Crystal	Case	Theory	Remark	Mean length of the stretching bonds [Å]
α-cristobalite SiO₂(101) surface with 4.9 single silanol groups per nm²	band of the O-H stretch of weakly hydrogen-bonded OH bonded to Al and Si (one mode per cell) at the reacting site before the step Al-O-H* + HfCl4 → Al-O-HfCl3* + HCl (earlier: AlMe3 monomer binds at O-H and loses Me as CH4, then H2O replaces the grafted group's Me with OH, releasing CH4 (twice)), computational cell 1.6 nm² in area	DFT-PBEsol	-	0.997
otherwise H-terminated Si(001)-2×1	band of the C-Si stretch of SiH3 bonded to C (mixed with the symmetric Si-C stretch of C bonded to four Si; one mode per cell) at the reacting site after the step Si2H6(g) → SiH3* + SiH3* (at the two atoms of one dimer (bare Si and bare C)), computational cell 2.4 nm² in area	DFT-PBEsol	the product may have lower forms	1.884